First-principles data

Formula & Symmetry & Case & Method & Remark & Result \\
\hline
the transition state in the aqueous oxidation of the Si-H bond of Si(OSiH3)(SiH3)2-H (a cluster model of silicon's native oxide) by H2SO5 & - & 3 further explicit waters, etchant at 1 mol/L, its parts already together, one-step oxidation; at this point: Si-O forms, H-O forms, Si-H breaks, O-O breaks and H transfer & B3LYP-D4/C-PCM & - & internuclear distance of the scissile Si–H bond to the leaving group 1.521 angstrom; modulus of the imaginary frequency ωi 470 cm⁻¹; Si···O distance for the bond being formed 1.972 angstrom; angle of the bond being formed to the leaving-group bond 63 deg \\
Hf–O bond cleavage in Hf(OH)2F-OHf(OH)3 (a cluster model of HfO2) by H2O2 in aqueous solution with the reagent's O–O bond left intact & - & 3 additional explicit H₂O, etchant at 1 mol L⁻¹, path starting with binding of the new group at the metal center & r²SCAN-D4/SMD//B3LYP-D4 & this method missed its lab check; includes the metal's uptake of water; the metal may hold too few waters; forms with a further bridge, which can be much lower, were left out & ΔG(separated reactants → reactant complex) at 25 °C -91.3 kJ mol⁻¹; G(TS1) − G(separated reactants) for Hf–O formation at 25 °C -77.7 kJ mol⁻¹; ΔG for forming the first intermediate, with the bond unbroken and a new non-water ligand on the metal, from the separate reactants at 25 °C -113.7 kJ mol⁻¹; Gibbs free energy change from the isolated reactants to the second transition state (hydrogen transfer) at 25 °C -113.1 kJ mol⁻¹; G_rel of intermediate 2 after coordination of a new non-water ligand to the metal and before bond cleavage (25 °C, reference: separated reactants) -134.9 kJ mol⁻¹; ΔG(separated reactants → H-transfer TS3) at 25 °C -120.5 kJ mol⁻¹ \\
Al(111) (clean) & - & band of the antisymmetric C-H stretch of CH3 bonded to Si (6 modes per cell) at the reacting site before the step SiMe3* → SiMe2* + Me* (earlier: SiMe3(NMe2) dissociates at its bond to NMe2), cell area 1.1 nm² & rev-vdW-DF2 & such values missed their lab check in r2SCAN+rVV10 & intensity-weighted ⟨ν̃_harm⟩ 2979 cm⁻¹ \\
surface decomposition of Ni(CH2CHCH2)* to Ni(CH2CHCH)* + H* on the Al termination of Ni2Al3(10-11) & - & - & harmonic transition-state theory on optB88-vdW//rev-vdW-DF2 & the same calculation in rev-vdW-DF2 missed its lab check on barriers & lg(k_fwd/s⁻¹) at 200 °C 3.3; lg(k_fwd/s⁻¹) at 300 °C 4.9; lg(k_fwd/s⁻¹) at 400 °C 6.0; log10 of the site-normalized backward rate constant in s⁻¹ at unit coverages, 300 °C 3.6 \\
monoclinic Ga2O3 & - & Mg–In defect pair (Mg_{Ga}–In_{Ga}), q = 0, S = 1/2, 6-fold and 6-fold coordinated Ga sites with mean O–Ga distances of 2.00 and 2.00 Å, approximate C1 symmetry & DD-PBE0 on HSE06 geometries & - & spin population summed over all Ga atoms -0.01 electrons; spin population summed over all In atoms 0.00 electrons; spin population summed over all Mg atoms 0.00 electrons; spin population summed over all O atoms 1.02 electrons \\
Al4Sb3As & P-43m & Na on Al's site, an ordered alloy, in the growth that favours it most, with chemical potentials relative to the elements of -0.88 eV for Na and -0.48 eV for Al & r²SCAN+rVV10 with HSE06 band edges & not checked against measurements & defect formation energy ΔHD,q (q = -1, EF = EV) 2.86 eV; defect formation energy ΔHD,q (q = -2, EF = EV) 3.60 eV; defect formation energy with EF halfway between the VBM and CBM 2.15 eV \\
a single Pb adatom on Pt(111) & - & - & r²SCAN+rVV10 & this method missed its lab check on barriers; the program warned about an electronic state & adatom migration barrier for hopping in the most favourable direction 0.140 eV \\
rutile GeO2 (P42/mnm) doped with Sb on 4.17% of the Ge sites (1.5×10²¹ cm⁻³) & - & neutral dopants in a periodic supercell, undoped r2SCAN lattice parameters, without SOC & LAK on r²SCAN geometries & the same calculation in HSE06 missed its lab check & calculated doped-minus-undoped band gap difference using the host-like band edges -0.044 eV \\
single tungsten solute atom on a substitutional site 4.4 Å below the (10-11) surface of ruthenium & - & - & rev-vdW-DF2 & - & h_W above the clean-surface top atomic plane -4.36 angstrom; off-site relaxation distance of tungsten 0.02 angstrom; shortest W–Ru distance 2.65 angstrom; Bader net atomic charge Q(W) 0.81 e; Δr_max (host atoms) 0.03 angstrom \\
amorphous In-Ga oxide (In:Ga = 1:1) & - & O atom (neighbours In at 2.07 Å (which has 5 O), In at 2.09 Å (6 O), In at 2.09 Å (6 O)), defect-free, quenched sample 8, 1 eV broadening, energy scale calibrated to ZnO's measured peak & r²SCAN with a full core hole & not checked against measurements; a learned potential made the glass & oxygen K-edge photoabsorption cross section at peak 1 of 3 1.02 Mb; cross section at the 2nd of 3 maxima in the O K-edge NEXAFS 0.62 Mb; peak absorption cross section σ_peak at the oxygen K edge (3rd peak out of 3) 0.75 Mb \\
amorphous multicomponent oxide with In, Ga and Zn cations in a mole ratio of 4:1:1 & - & Ga atom (neighbours O at 1.82 and 1.83 Å; H at 1.72 Å; nearest metal In at 3.02 Å; 1.72 Å from the defect) with the most spin in its sphere at an O vacancy holding one H (charge 0; as H on metal; the missing O was bonded to 3 In; nearest metals Ga at 2.0 Å, In at 2.3 Å, In at 2.3 Å, In at 2.6 Å and In at 3.7 Å) & DFT (r2SCAN) & a learned potential made the glass; the structure isn't a minimum in HSE06; it may ionize in a larger cell; this form is never the stable one in HSE06 & local s spin magnetization inside the PAW sphere 0.104 electrons; l = 1 projected spin population in the atom's PAW augmentation sphere 0.111 electrons; d contribution to the atomic spin moment inside the PAW sphere 0.005 electrons \\
(101) surface of α-cristobalite SiO2 with 4.9 Q³ silanols/nm² & - & band of the C-C stretch of CH3 bonded to C (one mode per cell) at the reacting site after the step O-MoCl4* + BEt3 → O-MoEtCl3* + BEt2Cl (earlier: MoCl5 binds at O-H and loses Cl as HCl), cell area 1.6 nm² & DFT (PBEsol) & not checked against measurements; the product may have lower forms & infrared intensity I⊥ (per cell, field perpendicular to the surface plane) 0.5 km/mol \\
the aqueous cleavage of the Si-O bond of Si(OSiH3)(OH)2-OH (a cluster model of SiO2) by HF with H3PO4 & - & 3 further explicit waters, etchant at 1 mol/L, its parts already together, associative path & r²SCAN-D4/SMD//B3LYP-D4 & this method missed its lab check & G(product complex) − G(separated reactants) at 25 °C 0.8 kJ mol⁻¹ \\
Ge(111) surface with each topmost Ge atom bonded to one H atom & - & etch step (*Ge)SiBr3 + H2O(g) → *GeH + SiBr3(OH)(g) (H2O breaking the last Si-Ge back bond), 1.25 nm² surface cell & rev-vdW-DF2//r²SCAN+rVV10 & r2SCAN+rVV10 missed its lab check on barriers & activation barrier relative to the adsorbed reactants 1.57 eV; ΔETS vs. isolated reactants 1.37 eV; reverse barrier from the adsorbed products 1.89 eV; overall energy barrier (largest increase from any state to a subsequent one, including desorption) 1.57 eV \\
HfSiO4 & I4_1/amd & N diffusing interstitially, path: the lowest for long-range travel, charge +3 & hybrid DFT (HSE06) & not checked against measurements & lowest principal value of the elastic dipole difference, saddle point minus orientation-averaged ground state (positive = expansive) -1.5 eV; middle eigenvalue of ΔP = P_saddle − ⟨P_ground state⟩, with ⟨ ⟩ the average over orientations (positive for lattice expansion) 4.8 eV; largest principal value of the saddle-point elastic dipole tensor relative to the orientationally averaged ground-state dipole tensor (positive for lattice expansion) 8.2 eV \\
reaction Rh(cod)(Cp)* → Rh(cod)* + (Cp)* on Rh(211) precovered with 7.3 CO per nm² & - & 1.78 nm² cell, cod: 1,5-cyclooctadiene & harmonic transition-state theory on r²SCAN+rVV10//rev-vdW-DF2 & the same calculation in rev-vdW-DF2 missed its lab check on clean surfaces' barriers; an adsorbate's ring lies on the surface, and has nearly left its metal; the slab's lower magnetic state isn't used; may be too fast, as any rise to the separated fragments isn't counted & lg(k_fwd/s⁻¹) at 200 °C 11.4; lg(k_fwd/s⁻¹) at 300 °C 11.6; lg(k_fwd/s⁻¹) at 400 °C 11.7 \\